DFT results

1. Mg2Rh5Si2Sb (P4/mbm): r²SCAN N(EF) including spin-orbit coupling 0.26 per eV per atom
2. SrBON (P21/c, #14): r2SCAN shifted to the HSE06 gap RI (long-wavelength limit) 1.86, optical permittivity ε_opt 3.47, refractive index at 589 nm 1.89, Δn (long-wavelength limit) 0.096, Δn at 589 nm 0.104, Abbe number 40
3. Cu2MnInS4 (I-42m, #121): r²SCAN copper electric field gradient (Vzz) -0.35 ×10²¹ V/m², copper electric field gradient (EFG) asymmetry parameter 0.00, Cu NQCC (absolute value) 1.84 MHz, highest pure quadrupole resonance frequency of copper 0.918 MHz, manganese electric field gradient (Vzz) -0.59 ×10²¹ V/m², manganese electric field gradient (EFG) asymmetry parameter 0.00
4. Sr2GdCu2NbO8 (I4/mcm, #140): r2SCAN shifted to the HSE06 gap RI (long-wavelength limit) 2.25, optical permittivity ε_opt 5.07, refractive index at 589 nm 2.39, Δn (long-wavelength limit) 0.263, Δn at 589 nm 0.373, Abbe number 10
5. SrCd2MnF8 (I-4, #82): r2SCAN+U electron effective mass m* 0.49 m_0
6. Y2Au2Bi (P4/mbm, #127): r2SCAN+rVV10 cell volume per atom 24.1 A^3/atom
7. Ba2CrPaS6 (P21/c, #14): r²SCAN E_f -1.94 eV per atom
8. Ca3Pt8Ga (R3m): r²SCAN crystal density 13.2 g/cm^3